First-principles data

r2SCANh predicts that Cu16CdZn7Si8S32 (Cm) has a theoretical band-gap energy of 2.49 eV.
r2SCAN meta-GGA predicts that Ta3Te2 (I4/mmm) has a theoretical band-gap energy of 0.00 eV.
r2SCAN meta-GGA predicts that K3Au4 (Immm) has a theoretical band-gap energy of 0.00 eV.
HSE06 hybrid DFT predicts that CuAlSnSe4 (I-4) has a theoretical band-gap energy of 1.24 eV. Experimentally, CuAlSnSe4 (tetragonal) has a band gap of 1.9 eV.
r2SCAN meta-GGA gives GaIrO4 (P2_1/c) a theoretical band-gap energy of 0.00 eV.
HSE06 hybrid DFT predicts that Li3Ti2V3O10 (P-1) has a theoretical band-gap energy of 2.73 eV.
HSE06 hybrid DFT gives NaScP2O7 (P2_1/c) a theoretical band-gap energy of 7.20 eV.
r2SCAN meta-GGA gives MgCdGe (P-62m) a theoretical band-gap energy of 0.00 eV.
HSE06 hybrid DFT gives Ba8Bi15SbO48 (P312) a theoretical band-gap energy of 2.83 eV.
DD-r2SCANH with spin-orbit coupling predicts that BaSb2O4 (C2/m) has a theoretical band-gap energy of 5.17 eV.
r2SCAN+rVV10 gives Sc3PdAl3Si2 (P-62m) a theoretical band-gap energy of 0.00 eV.
HSE06 hybrid DFT predicts that natroxalate (Na2C2O4) has a theoretical band-gap energy of 5.13 eV.